Task: estimate the GGA-PBEsol result for a (0001) film of Rh2In3 (about 11 Å thick).
Answer: near-Fermi-level density of states (DOS, window half-width ≈ 0.2 eV) 0.547 states/eV per atom

Task: estimate the GGA-PBEsol result for the (1 0 0) face of tetragonal BaMgAgGe2 (barium magnesium silver germanide) (space group I-4m2, no. 119) (9.0 Å slab).
Answer: near-Fermi-level density of states (DOS, window half-width ≈ 0.2 eV) 0.452 states/eV per atom

Task: estimate the GGA-PBEsol result for PbMn2O6 (space group P-31m) (remark: not the ground state).
Answer: near-Fermi-level density of states (DOS, window half-width ≈ 0.2 eV) 0.410 states/eV per atom, spin polarization near E_F 60.63 %, Hill shear modulus 69.69 GPa, Young's modulus E in the Hill approximation 170.4 GPa, elastic modulus C11 283.8 GPa and elastic modulus C12 101.1 GPa

Task: estimate the r2SCAN+SOC result for the (110) surface of ZrAg5 (space group C2/m) (11.0 Å film).
Answer: near-Fermi-level density of states (DOS, window half-width ≈ 0.2 eV) 0.484 states/eV per atom

Q: What does LDA give for Ca5Zn4Ga (space group P4/mmm)?
A: The near-Fermi-level density of states (DOS, window half-width ≈ 0.2 eV) is 0.644 states/eV per atom.

Q: What does LDA give for a slab model of the (001) surface of Fe5Ni6Ge (iron nickel germanide) (thickness: approx. 10 Å, indexing: ordered cell, substitution: Co for outermost Fe)?
A: The near-Fermi-level density of states (DOS, window half-width ≈ 0.2 eV) is 1.134 states/eV per atom, the spin polarization near E_F is -57.14 % and the max. atomic spin moment m_s is 2.467 μ_B.

Q: What does r²SCAN give for the (0 1 0) face of orthorhombic Ba-Ag compound BaAg (space group Pnma, no. 62) (9.7 Å slab)?
A: The near-Fermi-level density of states (DOS, window half-width ≈ 0.2 eV) is 0.670 states/eV per atom.

Q: What does GGA-PBEsol give for the (1 1 0) face of cubic ZrRuSb (zirconium ruthenium antimonide) (space group F-43m, no. 216) (15.5 Å slab)?
A: The near-Fermi-level density of states (DOS, window half-width ≈ 0.2 eV) is 1.122 states/eV per atom.

Q: What does r²SCAN give for a slab model of the (100) surface of Sr-Pd-Bi compound Sr2Pd2Bi3 (thickness: approx. 11 Å, indexing: ordered cell, substitution: As for outermost Bi) (remark: doubtful)?
A: The near-Fermi-level density of states (DOS, window half-width ≈ 0.2 eV) is 0.256 states/eV per atom.

Task: estimate the AM05 result for the (11-20) surface of HfZr3Sb2P2 (space group P3m1) (3.8 Å film).
Answer: near-Fermi-level density of states (DOS, window half-width ≈ 0.2 eV) 0.516 states/eV per atom

Q: What does vdW-DF2 give for the (1 1 0) face of tetragonal Rh-Ni compound Rh5Ni (space group P4/mmm, no. 123) (7.5 Å slab)?
A: The near-Fermi-level density of states (DOS, window half-width ≈ 0.2 eV) is 2.119 states/eV per atom.

Task: estimate the TM result for the (11-20) surface of MgScAu2Si2 (space group P-6m2) (4.2 Å film).
Answer: near-Fermi-level density of states (DOS, window half-width ≈ 0.2 eV) 0.660 states/eV per atom